{"formula": "Hg4BeSe2Te3", "sg": "R3m", "xc": "DFT (r2SCAN)", "density [g/cm³]": 7.313, "mean distance to the nearest neighbour [Å]": 2.651, "lattice constant a [Å]": 4.410, "lattice constant c [Å]": 54.68, "mean distance from the Be site to its 4 nearest neighbours [Å]": 2.552}
{"formula": "AgIn4", "sg": "R-3m", "xc": "DFT (r2SCAN)", "density [g/cm³]": 7.829, "mean distance to the nearest neighbour [Å]": 3.094, "lattice constant a [Å]": 3.286, "lattice constant c [Å]": 38.59, "mean distance from the In site to its 12 nearest neighbours [Å]": 3.272}